First-principles data

Mg2Zn3O5 (space group Imm2), +3% biaxial strain in the (010) plane | rigid-ion Morse (force field) | E_strained − E_unstrained: 14.26 meV/atom | ⟨σ∥⟩ (tension positive): 6.487 GPa
TlAlF4 (thallium tetrafluoroaluminate) (space group P4/mmm, No. 123), +3% strain along [001], no Poisson relaxation | GGA-PBEsol | E_strained − E_unstrained: 2.251 meV/atom | axial stress under uniaxial loading (tensile positive): 2.353 GPa